DFT results

Formula, Space group, Method, Energy above hull [meV/atom], Cohesive energy [eV/atom], Density [g/cm³], Formation energy with spin-orbit coupling [eV/atom]
Na2YPuO6, R3, DFT (r2SCAN), 33, 5.33, 5.73, -2.737